Simulation summary

* tetragonal W5Mo2 (I4/mmm, No. 139), (001)-plane biaxial strain: -1.2%: r2SCAN meta-GGA density of states within about 0.2 eV of the Fermi energy 0.456 states/eV per atom
* orthorhombic HFeSe2 (Pnnm, No. 58), (100)-plane biaxial strain: +3%: GGA-PBEsol density of states within about 0.2 eV of the Fermi energy 0.435 states/eV per atom, spin polarization near EF 12.56 %, highest spin magnetic moment among all atomic sites 0.762 Bohr magnetons